First-principles data

- Pd2AuBi (P4/mmm): r²SCAN NN Pd–Au separation 2.88 Å, NN Pd–Bi separation 2.88 Å
- CaCuMnTe3 (P2_1/m, no. 11): r²SCAN+rVV10 NN Cu–Te separation 2.63 Å, NN Mn–Te separation 2.78 Å, NN Ca–Te separation 3.17 Å
- Rb6ZnBr8 (R-3, no. 148): r²SCAN+rVV10 NN Zn–Br separation 2.67 Å, NN Rb–Br separation 3.36 Å
- RbLiTeO3·2H2O (P1, no. 1): r²SCAN NN H–O separation 0.99 Å, NN Te–O separation 1.86 Å, NN Li–O separation 1.93 Å, NN Rb–O separation 2.90 Å
- Zr4Ru2N (Fd-3m, no. 227): r²SCAN NN Zr–N separation 2.30 Å, NN Zr–Ru separation 2.70 Å
- CsNpVI6 (P312, no. 149): r²SCAN+U NN V–I separation 2.91 Å, NN Np–I separation 3.13 Å, NN Cs–I separation 3.87 Å
- FeSb3(PO4)6 (R3, no. 146): r²SCAN+U NN P–O separation 1.49 Å, NN Sb–O separation 1.95 Å, NN Fe–O separation 1.98 Å
- C10H14N2O4S (P-1, no. 2): r²SCAN+rVV10 NN H–N separation 1.05 Å, NN C–H separation 1.08 Å, NN C–O separation 1.22 Å, NN C–N separation 1.32 Å, C–C nearest-neighbor distance 1.37 Å, NN C–S separation 1.73 Å
- Cs2CoTeO6 (C2/m): r²SCAN+U NN Co–O separation 1.90 Å, NN Te–O separation 1.93 Å, NN Cs–O separation 3.21 Å
- SrNiGa4 (Cmcm, no. 63): r²SCAN NN Ni–Ga separation 2.34 Å, Ga–Ga nearest-neighbor distance 2.58 Å, NN Sr–Ga separation 3.11 Å
- Ti2NiAs2 (P6_3/mmc, no. 194): r²SCAN NN Ni–As separation 2.22 Å, NN Ti–As separation 2.58 Å
- Sr2Ca(BO3)2 (R-3m, no. 166): r²SCAN NN B–O separation 1.38 Å, NN Ca–O separation 2.29 Å, NN Sr–O separation 2.70 Å
- Ca2ZnGa3 (Cm, no. 8): r²SCAN NN Zn–Ga separation 2.57 Å, Ga–Ga nearest-neighbor distance 2.62 Å, NN Ca–Ga separation 3.06 Å
- UNp3N4 (I4/mmm, no. 139): r²SCAN NN U–N separation 2.40 Å, NN Np–N separation 2.46 Å
- Li2RaMg(PO4)2 (P-3, no. 147): r²SCAN NN P–O separation 1.52 Å, NN Li–O separation 1.91 Å, NN Mg–O separation 2.08 Å, NN Ra–O separation 2.95 Å
- BaLa3Mn4O12 (Im-3m, no. 229): r²SCAN+U NN Mn–O separation 1.95 Å, NN La–O separation 2.69 Å, NN Ba–O separation 2.83 Å
- Ni2IrZn (Pmm2): r²SCAN NN Ni–Ir separation 2.52 Å, NN Ni–Zn separation 2.53 Å
- Co4Al (I4/m, no. 87): r²SCAN Co–Co nearest-neighbor distance 2.44 Å, NN Co–Al separation 2.51 Å
- Ti2MoSi2 (P4/mbm, no. 127): r²SCAN Si–Si nearest-neighbor distance 2.37 Å, NN Ti–Si separation 2.53 Å, NN Mo–Si separation 2.56 Å
- Mg3Ga2Br8 (C2/m): r²SCAN+rVV10 NN Mg–Br separation 2.64 Å, NN Ga–Br separation 2.96 Å
- La2Ru3RhGe4 (P-4m2, no. 115): r²SCAN NN Ru–Ge separation 2.43 Å, NN Rh–Ge separation 2.45 Å, NN La–Ru separation 3.31 Å
- LiCuCoF6 (P4_2nm, no. 102): r²SCAN+U NN Co–F separation 1.85 Å, NN Cu–F separation 1.90 Å, NN Li–F separation 1.93 Å
- LiScOS (P2_1/c, no. 14): r²SCAN NN Li–O separation 1.95 Å, NN Sc–O separation 2.06 Å, NN Li–S separation 2.44 Å
- C30H24CoN4O8 (P-1, no. 2): r²SCAN+rVV10 NN Co–O separation 2.09 Å